trigonal PbSi3CGe3 in No. 156 by PBEsol → formation energy from the elements 0.33 eV/atom
tetragonal La2Ni3MnPb4 in No. 115 by LDA (remark: not the ground state; doubtful: it includes the strain energy of another functional's geometry) → formation energy from the elements -0.16 eV/atom
rhombohedral Pt2Cu3Ga2 in No. 160 by r2SCAN → formation energy from the elements -0.13 eV/atom
monoclinic ordered ZnGa0.5Al1.5O4 in No. 8 by PBEsol → formation energy from the elements -2.40 eV/atom
monoclinic ordered In0.25Al0.75As0.5P0.5 in No. 6 by SevenNet-0 (machine-learned potential) → formation energy from the elements -0.48 eV/atom
SrLaAu4Sn4 in P4mm by PBEsol → formation energy from the elements -0.63 eV/atom
orthorhombic Ta4CoNi in No. 67 by HSE06 (remark: doubtful: it includes the strain energy of another functional's geometry) → formation energy from the elements -0.14 eV/atom
Pd15AgSn4 in P4/mmm by LDA (remark: doubtful: it includes the strain energy of another functional's geometry) → formation energy from the elements -0.39 eV/atom
rhombohedral CsIF6 in No. 148 by HSE06 → formation energy from the elements -1.96 eV/atom
orthorhombic Pb3SnHg2Te6 in No. 65 by MACE-MPA-0 (machine-learned potential) → formation energy from the elements -0.26 eV/atom
Au8Ba2Bi3Sb in Pm by r2SCAN (remark: doubtful: it includes the strain energy of another functional's geometry) → formation energy from the elements -0.30 eV/atom
Ca2CuF8 in C2/m by PBEsol → formation energy from the elements -2.59 eV/atom
orthorhombic AuPdNiGa in No. 47 by PBEsol (remark: doubtful: it relaxed to a cell whose proportions differ from the given one's by over 8%) → formation energy from the elements -0.34 eV/atom
D022 VPd3 in I4/mmm by optPBE-vdW (remark: not the ground state) → formation energy from the elements -0.24 eV/atom
rhombohedral ordered Zr0.8Ti0.2N in No. 166 by PBEsol → formation energy from the elements -1.94 eV/atom
cubic VRu2Ga in No. 221 by PBEsol → formation energy from the elements -0.43 eV/atom